{"compound": "ScCoIr2B2", "space_group": "Cccm", "system": "+2% biaxial strain parallel to (010), zero out-of-plane strain", "method": "GAM", "calculated band gap Eg [eV]": 0.00}
{"compound": "TiTaNbRu3", "space_group": "P4mm", "method": "HSE", "calculated band gap Eg [eV]": 0.00}
{"compound": "LaPtAl3", "space_group": "I4mm", "method": "sX-LDA", "calculated band gap Eg [eV]": 0.00}
{"compound": "V6Sn2O", "space_group": "P-3m1", "system": "on the lattice of Ti6Sn2O", "method": "v2-sregTM", "calculated band gap Eg [eV]": 0.00}
{"compound": "RbLiSnCl6", "space_group": "P312", "system": "at 2 GPa", "method": "HSE", "calculated band gap Eg [eV]": 4.48}
{"compound": "Ba2GaO3Cl", "space_group": "P4/nmm", "method": "sX-LDA", "calculated band gap Eg [eV]": 3.29}
{"compound": "FePTe", "space_group": "P21/c", "method": "HSE", "calculated band gap Eg [eV]": 1.90}
{"compound": "TaZrCrRu", "space_group": "P4mm", "method": "HSE", "calculated band gap Eg [eV]": 0.00}
{"compound": "ZrGeS3Te", "space_group": "P3m1", "method": "HSE", "calculated band gap Eg [eV]": 0.00}
{"compound": "NbHfC", "space_group": "P3m1", "system": "on the lattice of NbWC", "method": "MS2", "calculated band gap Eg [eV]": 0.00}
{"compound": "TiTaMo2", "space_group": "F-43m", "method": "BEEF-vdW", "calculated band gap Eg [eV]": 0.00}
{"compound": "Na2AgPO4", "space_group": "I-42m", "method": "PBEsol+D3(BJ)", "calculated band gap Eg [eV]": 1.69}
{"compound": "SrPdH4", "space_group": "Immm", "system": "+3% shear strain between [001] and [100]", "method": "GW (G0W0@PBEsol)", "calculated band gap Eg [eV]": 2.77}
{"compound": "LiMgGaO3", "space_group": "Imm2", "system": "same cell size and shape as LiMgInO3", "method": "MVS", "calculated band gap Eg [eV]": 3.61}
{"compound": "Cd2BeSSe2", "space_group": "P3m1", "method": "r²SCAN+rVV10", "calculated band gap Eg [eV]": 1.48}
{"compound": "TiNbMoZn", "space_group": "P4mm", "system": "-2% axial strain in the [001] direction", "method": "HSE", "calculated band gap Eg [eV]": 0.00}